DFT results

At the LDA level, TiN/13 ML AlN/GaN at +0% strain with In in channel monolayer 5 (remark: planes in order from the GaN) shows a sheet carrier concentration of 30.5 10¹²/cm², an average barrier height of 1.92 eV, a minimum buckling height of the nitride planes of 0.54 Å, an electron gas depth of 9.26 Å and a subband energy separation of 0.817 eV. At the PBE level, the Au–ZnSe–GaAs(110) heterostructure with 3 atomic planes of ZnSe shows a Schottky barrier height for electrons of 1.30 eV, a log10 of the density of states at midgap of 13.10 per eV and cm² and an interfacial work of separation of 0.772 J m-2. At the PBE level, an A-type IrSi₂ contact on silicon doped to 2.5 × 10²⁰ cm⁻³ shows an interfacial work of separation of 2.16 J m-2, an E_F depth into the slab bands of 0.00 eV and a decimal logarithm of the specific contact resistivity ρ_c on the p-doped semiconductor of -8.34 Ω cm². At the r²SCAN+rVV10 level, YNa₃Cl₆ (Fddd, #70) (metal: Na) shows a reduction limit V_red (vs. Na) of 0.81 V, a Q_red (first step, Na uptake) of 108 mAh/g, an anodic limit vs. Na of 4.22 V and a theoretical Na capacity of the first oxidation plateau of 96 mAh/g. According to r²SCAN, InSe with 20% GaSe, doped with 10^17 cm⁻³ Cd, grown at 325 °C with anion share 1 (remark: an upper limit) has a log₁₀ of the concentration of compensating charges in cm⁻³ of 12. At the PBE level, Zr Σ7(213̄0) grain boundary with Cu and Pd solutes shows an E_GB of -0.270 J m-2, a grain boundary segregation energy of -1.11 eV per solute and a grain boundary excess length of 0.594 Å. According to r2SCAN, VFe₂Si (Fm3̄m, #225) has a maximum magnetic moment on an individual atom of 1.45 μB, a magnetization of 0.00 T and a Fermi-level spin polarization magnitude of 0.0 %. According to r2SCAN, RbLiLa2O4 (R3m) has a theoretical density of 5.05 g/cm^3, a formation energy with respect to competing phases of 84 meV/atom and an E_coh per atom of 5.55 eV atom⁻¹. According to PBEsol, SnTaCo₂ (Fm3̄m, #225) has a maximum magnetic moment on an individual atom of 0.69 μB, a magnetization of 0.00 T, a Fermi-level spin polarization magnitude of 0.0 % and a min(E_non-FM) − E_FM of -7 meV per magnetic atom. According to r²SCAN+rVV10, Rh₂LaSrSi₂ (P4/nmm, #129) has a ΔH_f of -0.90 eV atom⁻¹. At the r2SCAN level, Ti₄In₂N₃ (P3̄m1, #164) shows an atomic volume of 13.1 Å^3/atom. According to r2SCAN, IrThSi₃ (I4mm, #107) has a ΔH_f of -0.85 eV atom⁻¹. According to r²SCAN+rVV10, AlZn₃KS₅ (Pmn2₁, #31) (spin-paired calculation) has an atomic volume of 21.3 Å^3/atom. At the r2SCAN level, LaIr3 (R-3m) shows a theoretical density of 16.02 g/cm^3, a formation energy with respect to competing phases of 4 meV/atom, an E_coh per atom of 6.91 eV atom⁻¹ and a density of states at the Fermi level of 0.81 per eV per atom. According to r²SCAN+rVV10, Cd2OF2 (P-3m1) has a ΔH_f of -1.98 eV atom⁻¹. At the r²SCAN+rVV10 level, the (110) facet of PdYPo (F4̄3m, #216) shows a γ_surf of 0.65 J m-2. At the learned potential, on a structure that it relaxed and DFT didn't level, the (101̄1) facet of Rh₃Se₈ (R3̄, #148) shows a MLIP adsorption energy E_ads of H at the MLIP-relaxed geometry of -0.40 eV, a MLIP adsorption energy E_ads of S at the MLIP-relaxed geometry of -0.14 eV and an adsorption energy of H relative to that of S from a machine-learned potential (structures relaxed with the same potential) of -0.26 eV. At the PBE level, ZnCu₂Ni (P4/mmm, #123) shows a theoretical density of 8.68 g/cm^3, a formation energy with respect to competing phases of 2 meV/atom, an E_coh per atom of 3.35 eV atom⁻¹ and a density of states at the Fermi level of 0.27 per eV per atom. At the r2SCAN level, AlYCaBaPo₅ (Cmc2₁, #36) shows a ΔH_f of -1.25 eV atom⁻¹. According to r2SCAN, the (102) facet of IrDySi₃ (I4mm, #107) has a γ_surf of 1.53 J m-2. According to r²SCAN+rVV10, CoBrCl (P222₁, #17) has a maximum magnetic moment on an individual atom of 2.43 μB, a magnetization of 0.00 T and a min(E_non-FM) − E_FM of -45 meV per magnetic atom. At the r²SCAN+rVV10 level, K₆PCl₃ (R3, #146) shows a theoretical density of 1.63 g/cm^3, a formation energy with respect to competing phases of 97 meV/atom and an E_coh per atom of 2.72 eV atom⁻¹. At the HSE (25% exact exchange in Si, 33% in Ge) defect energies in mass action level, 10^19.75 cm⁻³ Ga-doped germanium grown at a temperature of 900 °C (remark: in holes, at the solubility limit) shows a log₁₀(doping limit/cm⁻³) of 20.72. At the r²SCAN+rVV10 level, Cu₃Sr₂LiSe₄ (Pmn2₁, #31) shows a theoretical density of 5.62 g/cm^3 and an E_coh per atom of 4.08 eV atom⁻¹.